DFT results

When an O atom (bonded to 1 Ga and 3 Zn; 3.97 Å from the defect) at interstitial H (charge -1; as H on metal; nearest metals Zn at 1.8 Å, In at 1.9 Å, Zn at 2.5 Å, In at 3.4 Å and Zn at 3.5 Å) in a-InGaZnO₄ obtained at a quenching rate of 3 K ps⁻¹ is calculated with LAK on r²SCAN geometries (remark: such values missed their lab check; a learned potential made the glass; usually not the lowest form at this charge; includes a lasting rearrangement of the glass), the quadrupole coupling C_Q of ¹⁷O is 2.00 MHz.